DFT results

| Formula | Symmetry | Method | Result | measured |
|---|---|---|---|---|
| rhombohedral K$_{3}$MoO$_{3}$ | R$\bar{3}$ | DFT-r2SCAN | volume 20 Å³ per atom | - |
| rock-salt RbF | Fm$\bar{3}$m | DFT-r2SCAN | compression modulus 30 GPa | bulk modulus = 26.2 GPa |
| trigonal CsOs(PO$_{4}$)$_{2}$ | P$\bar{3}$ | DFT-r2SCAN | enthalpy of formation -2.0 eV per atom | - |
| MgNiO2 | Fd-3m | DFT-r2SCAN | net spin moment 0.5 μB/atom | - |
| Li6AlN3 | C2/m | DFT-PBE | volume 9 Å³ per atom | - |
| orthorhombic CuCo$_{2}$S$_{3}$ | C222$_{1}$ | DFT-r2SCAN | enthalpy of formation -0.4 eV per atom | - |
| cubic KNiCrF$_{6}$ | F$\bar{4}$3m | DFT-PBE | D$_{calc}$ 3.52 g/cm^3; energy relative to the most stable decomposition products 29 meV/atom; cohesive energy of the solid 4.24 eV per atom | - |
| monoclinic Mn$_{2}$Sc$_{7}$S$_{10}$ | C2/m | DFT-r2SCAN | enthalpy of formation -1.9 eV per atom | - |
| cubic FePd$_{3}$H | Pm$\bar{3}$m | DFT-r2SCAN | highest magnetic moment on any atom 3.67 μB; magnetization 0.00 T; magnitude of the spin polarisation of the Fermi-level density of states 0.0 %; energy gain of the FM state over the most stable alternative spin configuration -92 meV per magnetic atom | - |
| triclinic Cr$_{2}$F$_{5}$ | P$\bar{1}$ | DFT-r2SCAN | D$_{calc}$ 3.40 g/cm^3; energy relative to the most stable decomposition products 31 meV/atom; cohesive energy of the solid 4.55 eV per atom | - |
| rhombohedral V$_{2}$FeB$_{6}$ | R$\bar{3}$m | DFT-PBE | volume 8 Å³ per atom | - |
| monoclinic CuReO$_{4}$ | P2/c | DFT-r2SCAN | volume 11 Å³ per atom | - |